Simulation summary

Task: estimate the DFT (r2SCAN) result for MgCuLiS2 in #49.
Answer: mean Bader basin volume (Li) 3.9 Å³, mean Bader basin volume (Cu) 18.8 Å³, mean Bader basin volume (Mg) 6.2 Å³ and mean Bader basin volume (S) 33.7 Å³

Q: What does DFT (r2SCAN) give for Ca2IrH5 in I4mm?
A: The bulk modulus is 56 GPa.